Simulation summary

Within evGW0@r2SCAN, monoclinic ordered AgGaSe$_{0.5}$S$_{0.5}$Te (space group C2, #5) (+1% equibiaxial strain in (001), other strain components zero) is found to have a theoretical direct gap E$_{g}$,dir of 1.376 eV. Within DFT-HSE06, hexagonal HgO is found to have a theoretical direct gap E$_{g}$,dir of 2.785 eV.